DFT results

We ran r2SCAN+rVV10 and r2SCAN on rhombohedral CsSmS2 (space group R-3m) and found that its electron–LO-phonon coupling constant αe is 1.94, its e⁻ polaron binding energy is 65 meV, its polaron effective mass m*p (electron) is 0.73 m0, its Fröhlich electron-phonon coupling parameter for holes is 2.51, its hole polaron binding energy is 84 meV and its polaronic hole mass is 1.5 m0.
When CH4LiN3 (space group P21/c) (at 300 K) is calculated with r2SCAN+rVV10, the phonon frequency below which 50% of the heat is carried for a grain size of 100 nm is 81 cm^-1 and the phonon frequency below which 90% of the heat is carried for a grain size of 100 nm is 163 cm^-1.
We ran r2SCAN+U+rVV10 on monoclinic CoO2 (cobalt dioxide) (space group C2/m) (300 K) and found that its κ_lat (a axis) is 250 W m⁻¹ K⁻¹, its lattice thermal conductivity along the b axis is 210 W m⁻¹ K⁻¹ and its lattice part of the thermal conductivity along c is 90 W m⁻¹ K⁻¹.
We ran r2SCAN with spin–orbit coupling on orthorhombic SrCaSn (space group Pnma) (remark: The undoped crystal's own electrons and holes change the coefficient by 10 μV/K or more up to 10¹⁸ per cm³ at 600 K and up to 10¹⁹ at 900 K, and the second set's often at heavier doping and lower temperature too. Those values, of which some even have their sign reversed, hang on the gap, and on giving electrons and holes the same relaxation time. r2SCAN usually makes a gap too narrow. HSE06 gives these bands a gap of 0.64 eV) and found that its σc/τ (undoped, 300 K) is 1.4e-05 ×10¹⁸ per Ω m s, its σc/τ (undoped, 600 K) is 0.0097 ×10¹⁸ per Ω m s and its σc/τ (undoped, 900 K) is 0.13 ×10¹⁸ per Ω m s.
We ran r2SCAN+rVV10 and r2SCAN on monoclinic C12H24Br2CaN6O7 (space group C2) (remark: signs depend on the cell's orientation) and found that its piezoelectric tensor component e14 is 0.02 C/m2, its piezoelectric tensor component e16 is 0.01 C/m2, its piezoelectric tensor component e21 is 0.13 C/m2, its piezoelectric tensor component e22 is 0.15 C/m2, its piezoelectric tensor component e23 is -0.10 C/m2 and its piezoelectric tensor component e25 is -0.07 C/m2.
When hexagonal LuGaO3 (space group P63cm) (600 K) is calculated with DFT-r2SCAN, the percentage ratio of third-order to harmonic forces under classical thermal sampling is 21, the % of heat-carrying phonon scattering from 4ph processes is 6 and the coherence contribution to lattice thermal conductivity in percent is 11.
When monoclinic Y(SeO3)F (space group P21/c) is calculated with DFT-r2SCAN, the total (electronic + ionic) dielectric constant is 10.5.
We ran HSE06 with spin–orbit coupling on p-type carriers in orthorhombic Sr2ZnZrS5 (space group Cmc21) and found that its S (600 K, doping 1e+18 cm⁻³) is 610 uV/K, its S (600 K, doping 1e+19 cm⁻³) is 413 uV/K, its S (600 K, doping 1e+20 cm⁻³) is 229 uV/K and its S (600 K, doping 1e+21 cm⁻³) is 87 uV/K.
We ran DFT-HSE06 on monoclinic NaNbS6 (space group Cc) and found that its ion-clamped dielectric constant is 5.54, its refractive index n is 2.35, its Δn is 0.463, its sub-bandgap reflectance is 0.163 and its electronic polarizability is 24.9 Å³ per formula unit.
We ran DFT-r2SCAN on MgHfWO6 (space group P42nm) (at 300 K) and found that its lattice thermal conductivity is 6.1 W m⁻¹ K⁻¹, its lattice thermal conductivity κ_pure of isotopically pure material is 6.1 W m⁻¹ K⁻¹, its lattice thermal conductivity at a grain size of 100 nm is 4.0 W m⁻¹ K⁻¹, its lattice thermal diffusivity αL is 2.3 mm²/s, its constant-volume heat capacity is 2.69 MJ/(m³ K) and its heat-capacity-weighted relative anharmonic linewidth (% of phonon frequency) is 2.6.
When monoclinic KTbP4O12 (space group P21) is calculated with DFT-r2SCAN, the electron–LO-phonon coupling constant αe is 2.92, the e⁻ polaron binding energy is 173 meV, the polaron effective mass m*p (electron) is 0.98 m0, the Fröhlich electron-phonon coupling parameter for holes is 8.77 and the average energy of the polar longitudinal-optic modes is 57 meV.
When hexagonal InTe (indium monotelluride) (space group P-6m2) is calculated with r2SCAN+rVV10 and r2SCAN, the max. longitudinal piezo coefficient e is 0.01 C/m2, the longitudinal piezoelectric d constant maximised over direction is 0.2 pC/N, the largest shear piezoelectric strain coefficient is 0.5 pC/N, the magnitude of the piezoelectric charge constant under hydrostatic pressure is 0.0 pC/N, the longitudinal g_max is 2.4 mV m/N and the highest thickness coupling coefficient k_t² is 0.0 %.
When tetragonal TaNbC2 (space group P4/mmm) is calculated with PBEsol with spin–orbit coupling, the Drude plasma energy is 7.8 eV, the rms Fermi velocity is 0.87 ×10⁶ m/s, the ω_log is 26 meV, the root-mean-square phonon energy ħω_2 weighted by electron–phonon coupling is 40 meV, the product λ⟨ω²⟩ of electron-phonon coupling strength and mean-square phonon energy is 1300 meV² and the phonon energy at 50% of the integrated e-ph coupling strength λ is 21 meV.
We ran DFT-r2SCAN on AuCu3-type LaPb3 and found that its superconducting pairing gap is 0.60 meV, its relative width of the superconducting gap distribution is 16 %, its London magnetic penetration depth is 41 nm, its coherence length ξ is 160 nm, its electronic heat capacity coefficient renormalised by electron-phonon coupling is 12 mJ/(K² mol of formula units) and its Fermi-level density of states g(EF) summed over spin is 0.68 per eV per atom.
When orthorhombic Cd2GeAs4 (space group Pnma) is calculated with DFT-r2SCAN, the ΔE_hull is 2 meV per atom, the crystal binding energy relative to isolated atoms is 2.65 eV atom⁻¹ and the ρ is 5.72 g/cc.
We ran DFT-r2SCAN on Ca3Pd4Ge4 (space group Immm) and found that its rms vibrational amplitude of Ge in the a direction at 298 K is 0.110 angstrom, its rms displacement u_rms of Ge along [010] at T = 298 K is 0.092 angstrom and its u_rms,∥c(Ge, 298 K) is 0.087 angstrom.